Computed values

Sr3WO6 (space group C2/m) (+1% biaxial strain in the (010) plane) was studied in r2SCAN0, where its calculated band-gap energy equals 5.5 eV.
Mn7S2Te5 (space group R3m) (on the lattice of Zn7S2Te5) was studied in PBEsol+DMFT, where its calculated band-gap energy equals 2.0 eV.
Ga4AlNAs4 (space group R3m, #160) was studied in HSE, where its calculated band-gap energy equals 0.0 eV.
Within GGA-PBEsol, Pt9CrTi2 (space group P4/mmm, #123) (-3% biaxial strain in the (110) plane) is found to have a calculated band-gap energy of 0.0 eV.